{"compound": "Nb3Si2", "space_group": "P4/mbm", "system": "r2SCAN structure", "method": "HSE06 + Boltzmann transport with a constant mean free path", "remark": "not checked against measurements", "transverse Lorentz-force magnetoresistance Δρ/ρ (mean over three axes, B × MFP = 100 T nm) [%]": 1.8, "transverse Lorentz-force magnetoresistance Δρ/ρ (mean over three axes, B × MFP = 1000 T nm) [%]": 36, "orbital Δρ/ρ (B ∥ I, three-axis average, Bℓ = 100 T nm) [%]": 0.73, "orbital Δρ/ρ (B ∥ I, three-axis average, Bℓ = 1000 T nm) [%]": 11}
{"compound": "gas-phase dissociative electron attachment e⁻ + InMe(NH2) → In(NH2) + CH3⁻", "method": "ωB97M-V//ωB97X-D3(BJ)", "remark": "not checked against measurements", "thermodynamic energy threshold E_thr at 0 K [eV]": 0.76}
{"compound": "a-InGaZnO (In:Ga:Zn = 4:2:3)", "system": "In atom (bonded to 5 O at 1.99 to 2.31 Å), quenched structure 5, no defects", "method": "HSE06 on r2SCAN geometries", "remark": "such values missed their lab check, which had only other elements; a learned potential made the glass", "C_Q(¹¹⁵In) [MHz]": -238}
{"compound": "bare NiSi(010), in the setting Pnma, whose b is the shortest axis", "system": "Cl atom (bonded to Si of the surface; one of 2 alike) of reacted Si2Cl6 (split into Cl4Si2 (on Ni and Si) and 2 × Cl (on Si)), coverage 0.89 per nm²", "method": "PBEsol ΔSCF on r2SCAN+rVV10 geometries", "remark": "its lab check passed, but had no case like this; the thin slab distorts; the surface is metastable, as it has a lower form; other products may be lower", "Cl 2p3/2 XPS peak position on a Fermi-referenced binding-energy scale calibrated with one measured line [eV]": 198.64}
{"compound": "CaF2 (calcium difluoride)", "space_group": "Fm-3m", "system": "fluorite structure, uniaxial tension along [110], all other stress components relaxed", "method": "HSE06 on r2SCAN geometries", "remark": "the same calculation in r2SCAN missed its lab check; in r2SCAN an instability sets in before the peak", "tensile σ_ideal (estimated at r2SCAN ε_peak) [GPa]": 11.1}
{"compound": "dissociation of adsorbed CH2OH into adsorbed CHOH and H on the Al/Co-terminated CoAl(110) surface", "method": "harmonic transition-state theory on RPBE//rev-vdW-DF2", "base-10 logarithm of the forward reaction rate constant in s⁻¹ at 200 °C": 11.9, "base-10 logarithm of the forward reaction rate constant in s⁻¹ at 300 °C": 12.2, "base-10 logarithm of the forward reaction rate constant in s⁻¹ at 400 °C": 12.4, "log₁₀(k_−1/s⁻¹), reverse step, per site with θ = 1 for each reacting adsorbate, T = 300 °C": 8.3}
{"compound": "gas-phase formation of Al(C2H5)(CH3)2 and Zn(C2H5)Cl from Al(CH3)2Cl and Zn(C2H5)2 via ligand exchange", "method": "PBE0-D3(BJ)//ωB97X-D3(BJ)", "remark": "not checked against measurements", "ΔH_rxn at 298 K [kJ mol⁻¹]": 10.4}
{"compound": "bare NiAl(110) surface", "system": "surface Ni atom (bonded to 6 Al and 3 Ni, and to S of the adsorbate; 0.1 Å above the adsorbate-free surface's top heavy atom) beside reacted SF6 (split into F3S (on Ni) and 3 × F (on Al)), 1.08 nm⁻² coverage", "method": "r2SCAN ΔSCF on r2SCAN+rVV10 geometries", "remark": "its lab check passed, but had no case like this; other products may be lower", "Ni 2p3/2 XPS peak position on a Fermi-referenced binding-energy scale calibrated with one measured line [eV]": 853.82, "nickel 2p3/2 core-electron binding energy shift (ΔCEBE) from the same level in the substrate [eV]": 0.94, "initial-state part of BE(Ni 2p3/2) − BE(substrate Ni 2p3/2) [eV]": 0.99, "ΔBE_final(Ni 2p3/2) vs. substrate peak [eV]": -0.05}
{"compound": "P21/c ZrO2 with 6.25% of the cations replaced by Ge", "system": "film constrained in plane to the (001) net of the polar phase, biaxially strained by -2%, own lowest-energy orientation, alloy modeled by one Zr30Ge2O64 SQS", "method": "r2SCAN+rVV10", "crystal density [g/cm³]": 5.945, "effective polar phonon frequency ω_eff [cm-1]": 359}
{"compound": "dissociation of RuCl3(NH2)⁻ into RuCl2(NH2)⁻ and Cl in the gas phase", "method": "ωB97M-V//ωB97X-D3(BJ)", "remark": "not checked against measurements; a ground state's spin is unsure", "E_diss at 0 K [eV]": 3.34}
{"compound": "Al2Lu", "space_group": "Fd-3m", "system": "randomly placed Lu vacancies, 5.9 per 100 lattice sites, or 18% of the Lu sites", "method": "LDA on PBEsol geometries", "N(E_F) [states/(eV atom)]": 0.51}
{"compound": "a-InGaZnO (In:Ga:Zn = 1:2:1)", "system": "H atom (neighbours Ga at 1.66 Å (which has 3 O), In at 1.93 Å (4 O); nearest O at 2.51 and 2.70 Å) at an O vacancy holding one H (charge +1; as H on metal; the missing O was bonded to 1 In, 1 Ga and 1 Zn; nearest metals Ga at 1.8 Å, In at 2.1 Å, Zn at 2.5 Å, Ga at 2.8 Å and Zn at 3.4 Å)", "method": "HSE06 on r2SCAN geometries", "remark": "such values missed their lab check, which had only other elements; a learned potential made the glass", "²H NMR quadrupolar coupling parameter C_Q [MHz]": 0.060, "electric-field-gradient (EFG) asymmetry η": 0.40}
{"compound": "a-InGaZnO (In:Ga:Zn = 1:3:6)", "system": "Zn atom (neighbours O at 1.95, 2.03, 2.09, 2.09 and 2.21 Å; nearest metal Zn at 2.67 Å; 2.82 Å from the defect) at interstitial H (charge +1; as a hydroxyl; nearest metals Zn at 2.4 Å, Zn at 2.5 Å, Zn at 2.6 Å, Zn at 2.8 Å and Zn at 2.9 Å)", "method": "HSE06 on r2SCAN geometries", "remark": "such values missed their lab check; a learned potential made the glass; includes a lasting rearrangement of the glass", "electric quadrupole interaction constant C_Q(⁶⁷Zn) [MHz]": 2.8, "electric-field-gradient (EFG) asymmetry η": 0.50}
{"compound": "amorphous Si3N4 surface with 4.3 NH2 nm⁻² and 4.3 NH nm⁻²", "system": "reaction [C2H3O2]* + Ru(EtCp)(NC4H4) → EtCp* + [C2H3O2]Ru(NC4H4) (Ru(EtCp)(NC4H4) = (ethylcyclopentadienyl)(pyrrolyl)ruthenium) at a full inhibitor layer of acetic acid (bound by AcOH + NH2* → C2H3O2* + NH3; 4.3 per nm²), supercell area of 1.16 nm²", "method": "optB88-vdW//r2SCAN+rVV10", "remark": "not checked against measurements; from a constrained structure, not a true saddle; its edge-sharing tetrahedra may be unusually reactive; one patch of a glass that a learned potential made; the slab has a lower form", "apparent activation energy relative to the separated reactants [eV]": 4.42, "barrier height measured from the adsorbed state [eV]": 5.47}
{"compound": "α-cristobalite SiO2(101) with 4.9 single silanols per nm²", "system": "etch step (*NH)SiF3 + H2O(g) → *NH2 + SiF3(OH)(g) (H2O breaking the last Si-N back bond), 1.63 nm² cell", "method": "HSE06-D3(BJ)//r2SCAN+rVV10 with a ωB97M-V cluster correction", "remark": "r2SCAN+rVV10 missed its lab check on barriers", "barrier height ΔE‡ above the adsorbed pre-reaction complex [eV]": 1.47, "E_TS (relative to separated reactants) [eV]": 0.69, "reverse barrier from the adsorbed products [eV]": 1.73}
{"compound": "NHNH* dissociation to 2 NH* on Mo(111)", "method": "optB88-vdW//rev-vdW-DF2", "remark": "the same calculation in rev-vdW-DF2 missed its lab check", "transition-state energy relative to the adsorbed reactant [eV]": 0.25, "E_a,app (from the gas-phase reactant) [eV]": -2.75}